Calculated properties

## delta-GeS2 (space group I41/acd), at 600 K
r2SCAN+rVV10 results
cubic forces at classical thermal displacements percent of harmonic: 22
four phonon percent of heat carrying phonons scattering: 17
tunnelling percent of conductivity: 24